{"formula": "bilayer of GaSe-type Ga2SeTe (Se-Ga-Ga-Te from the bottom) midway between AbbA BccB and AbbA CaaC stacking", "case": "sites labeled bottom to top, uppercase for anions and lowercase for cations", "xc": "optB86b-vdW", "remark": "not checked against measurements; sensitive to the choice of valence shells", "relative stacking energy (AbbA BccB set to zero) [meV per unit cell]": 20.88, "vertical separation between the closest atomic planes of neighboring layers [Å]": 3.435}
{"formula": "bilayer of GaSe-type GaInS2 (S-Ga-In-S from the bottom) in AbbA AbbA stacking", "case": "sites labeled bottom to top, uppercase for anions and lowercase for cations", "xc": "rev-vdW-DF2", "remark": "not checked against measurements", "relative stacking energy (AbbA BccB set to zero) [meV per unit cell]": 74.21, "vertical separation between the closest atomic planes of neighboring layers [Å]": 3.698, "electrostatic potential step Δφ across the slab (vacuum above minus below) [mV]": -611.5}